Calculated properties

Formula	Symmetry	System	Theory	Remark	Result	measured
SnSrCs$_{2}$I$_{6}$	P2$_{1}$/c, #14	-	r²SCAN+rVV10	-	heat of formation -1.48 eV atom⁻¹	-
AgCuC	P2/m, #10	-	DFT-r2SCAN	-	density 7.97 g/cm³; energy above the convex hull of competing phases 98 meV/atom; cohesive energy of the solid 4.69 eV atom⁻¹; density of states at the Fermi level 0.19 per eV per atom	-
Zr3NbRu4B8	Pm	-	DFT-r2SCAN	-	elastic shear modulus 128.8 GPa; E 330 GPa	-
Ga$_{3}$YO$_{6}$	Pna2$_{1}$, #33	-	DFT-r2SCAN	-	mean atomic volume 12.4 Å3/atom	-
ZnCu$_{2}$As$_{2}$	P3m1, #156	-	r²SCAN+rVV10	-	mean atomic volume 17.1 Å3/atom	-
Y12Fe2Ru3Pb	Immm	double counting: fixed, bands: r2scan, kelvin: 600	r²SCAN+DMFT at 600 K with a fixed double counting, paramagnetic	-	DMFT spectral gap in the paramagnetic state 0.0 eV; maximum single-axis long-lived local moment of the paramagnetic phase from DMFT 0.86 μB; largest unscreened (instantaneous) local moment along one axis within DMFT 1.92 μB	-
Pt$_{2}$Mn	P4/mmm, #123	-	DFT-r2SCAN	-	magnetization M 0.00 Bohr magnetons per atom	-
BaSe$_{2}$S	Cmm2, #35	-	r²SCAN+rVV10	-	K$_{0}$ 39 GPa	-
Pt$_{4}$Ge	I4/mmm, #139	-	DFT-PBEsol	-	heat of formation -0.22 eV atom⁻¹	-
Cd5TiK	P21/m	-	DFT-r2SCAN	-	heat of formation 0.11 eV atom⁻¹	-
Ti$_{2}$O$_{3}$	C2/c, #15	-	r²SCAN+U	-	heat of formation -3.14 eV atom⁻¹	Ti2O3 (trigonal, R-3c): formation enthalpy -1521 kJ/mol (298 K)
hexagonal Cu$_{3}$P	-	no spin	r²SCAN+rVV10	-	heat of formation -0.04 eV atom⁻¹	Cu3P (P63cm): formation enthalpy -151.5 kJ/mol (298 K)
ZnPd$_{11}$Ni$_{4}$Se$_{2}$	P4/mmm, #123	-	DFT-r2SCAN	-	density 10.13 g/cm³; energy above the convex hull of competing phases 53 meV/atom; cohesive energy of the solid 4.04 eV atom⁻¹	-
GaZnAsS	R3m, #160	light: 638, lifetime: 1, gap: HSE06, bands: semilocal	a photovoltaic cell's simulation (drift-diffusion, with HSE06's gap and AMSET on r²SCAN's bands)	-	η$_{PV}$ (638 nm laser illumination) 52.6 %; PV cell open circuit voltage under laser light (λ = 638 nm) 1.30 V; short-circuit current per unit incident power under 638 nm laser illumination 502 mA/W; PV cell fill factor under monochromatic laser light at 638 nm 81 %	-
ordered Bi$_{2}$Te$_{0.5}$S$_{2.5}$	Cmc2$_{1}$, #36	-	r²SCAN+rVV10	-	mean atomic volume 26.9 Å3/atom	-
MoIn$_{2}$O$_{3}$	Pm, #6	-	DFT-r2SCAN	the magnetic order is undecided	max. atomic moment 0.62 μB; magnetization 0.00 T; spin polarization ratio at the Fermi energy (absolute value) 0.00 %	-